Simulation summary

monoclinic HfO2 (space group P21/c), Si on Hf's site next to interstitial O, charge +1, spin 1/2, about C1 symmetry | DD-PBE0 on HSE06 geometries | spin population summed over all Hf atoms 0.00 electrons | spin population summed over all O atoms 1.01 electrons | spin population summed over all Si atoms -0.01 electrons